Simulation summary

regular O atom near the a-SiO₂/a-InGaZnO₄ interface, 4.2 Å into the amorphous InGaZnO4 from interface 1, total charge +1, reaction: O-H → H on another O, sought towards the channel's middle | HSE06 + transition-state theory with a kT/h prefactor (remark: one path at one site in one model; not checked against measurements) | decadic logarithm of the ZPVE-corrected rate constant of the reverse reaction in s⁻¹ at 125 °C: 10.0 | decadic logarithm of the ZPVE-corrected rate constant of the reverse reaction in s⁻¹ at 400 °C: 11.4
low quartz (silicon dioxide), K–C defect pair (Kᵢ–C_Si), charge 0, C1 symmetry, local vibrational mode: the 3rd highest of 3, in a phonon gap | RPBE at r2SCAN's lattice (remark: its lab check passed, but had no case like this; may lie within the host's longitudinal optical band) | ν_harm: 862 cm⁻¹
scandium trialuminide (Al₃Sc) in Pm-3m, cubic, Ti at the Al position | r2SCAN meta-GGA | partial charge on titanium from Bader analysis: 0.69 e | Ti magnetic moment: 1.28 Bohr magnetons | Ω_rel: 6.1 Å^3 | minimum Ti-Al distance: 2.85 Å | minimum Ti-Sc distance: 2.93 Å
a-InGaZnO (In:Ga:Zn = 1:4:1), O atom (bonded to 3 Ga; 2.25 Å from the defect) at interstitial H (charge +1; as a hydroxyl; nearest metals Ga at 2.3 Å, Zn at 2.5 Å, Ga at 2.5 Å, Ga at 2.5 Å and Zn at 2.8 Å) | HSE06 on r2SCAN geometries (remark: such values missed their lab check; a learned potential made the glass) | ¹⁷O NMR quadrupolar coupling parameter C_Q: 4.02 MHz